Computed values

- Hg3SnTe2F6 (C2/m): r²SCAN + spin-orbit coupling electronic band gap at the r2SCAN+SOC level 2.66 eV
- Au1 Co2 S4 (Fd-3m): DFT (r2SCAN) elastic stiffness constant C<sub>11</sub> 170 GPa, elastic stiffness constant C<sub>12</sub> 99.4 GPa, elastic stiffness constant C<sub>44</sub> 39.4 GPa
- NaZn(OH)<sub>3</sub> (sodium zinc trihydroxide) (P4<sub>2</sub>bc): DFT (r2SCAN) bulk modulus 41 GPa
- Ca1 H12 O12 P6 Sn1 (R-3): r²SCAN+rVV10 mean atoms-in-molecules (AIM) basin volume for Ca 12.0 Å3, mean atoms-in-molecules (AIM) basin volume for Sn 9.5 Å3, mean atoms-in-molecules (AIM) basin volume for H 9.7 Å3, mean atoms-in-molecules (AIM) basin volume for P 4.8 Å3, mean atoms-in-molecules (AIM) basin volume for O 17.5 Å3
- Ge2 Rh1 Ti2 (C2/m): DFT (r2SCAN) reflectivity (450 nm) 47 %, reflectivity (550 nm) 51 %, reflectivity (633 nm) 53 %, reflectivity (650 nm) 54 %
- Ca2 In3 Sn1 (Pmm2): DFT (r2SCAN) C<sub>abs</sub>/V of a small sphere in water (400–700 nm) 16 μm²/μm³, C<sub>abs</sub>/V of a small sphere in water (700–1350 nm) 3.9 μm²/μm³
- Au9 Ba1 Cu2 (I4<sub>1</sub>/amd): DFT (r2SCAN) average partial charge on barium by Bader partitioning 1.43 e, average partial charge on copper by Bader partitioning 0.37 e, average partial charge on gold by Bader partitioning -0.24 e
- La2PdAu3Al4 (P-4m2): DFT (r2SCAN) number of 5d electrons per lanthanum atom in filled states 2.2, occupied La 5d band centre relative to E<sub>F</sub> -2.32 eV, number of 4f electrons per lanthanum atom in filled states 0.1, occupied La 4f band centre relative to E<sub>F</sub> -1.96 eV, number of 4d electrons per palladium atom in filled states 9.3, occupied Pd 4d band centre relative to E<sub>F</sub> -3.37 eV